Computed values

Crystal, Case, Functional, Remark, Reaction energy (each species adsorbed separately) [eV]
the reaction Ni(Me-amd)2* → Ni(Me-amd)* + Me-amd* on Al-terminated NiAl(100), "Me-amd: N,N'-dimethylacetamidinate", r2SCAN+rVV10//rev-vdW-DF2, this method puts whole depositions too far uphill, -0.75
chlorine-assisted abstraction NH₃* + Cl* → NH₂* + HCl* on Mo(321) precovered with 7.2 Cl per nm², 1.11 nm² surface supercell, RPBE//rev-vdW-DF2, not checked against measurements, 1.12
scission of surface-bound AlH(CH₃)₂ into surface-bound AlH(CH₃) and CH₃ on the Al/Ru termination of RuAl(110), -, r2SCAN+rVV10//rev-vdW-DF2, this method puts whole depositions too far uphill; the slab's lower magnetic state isn't used, -0.47
dissociation step *CCHCHC(O)CCHCHC → *CCHCHCCO + *CHCHC on the (111) facet of Pt, -, RPBE//rev-vdW-DF2, not checked against measurements, -0.35
the reaction ZrCpCl3* + AlCl3* → ZrCpCl2* + AlCl4* on Al-terminated D023-ZrAl3(110), -, r2SCAN+rVV10//rev-vdW-DF2, this method puts whole depositions too far uphill, -0.06
SiHCl* → SiCl* + H* on Rh(100), -, RPBE//rev-vdW-DF2, not checked against measurements, -1.44
the reaction NH2* + O* → NH* + OH* on Si-terminated ZrSi2(021) (axes c < a < b), -, rev-vdW-DF2, not checked against measurements, 0.52
reaction HfH(cyclo[CCHCHCHCH])* → HfH* + cyclo[CCHCHCHCH]* on Hf/N-terminated HfN(100), -, RPBE//rev-vdW-DF2, this method puts whole depositions too far uphill, 2.07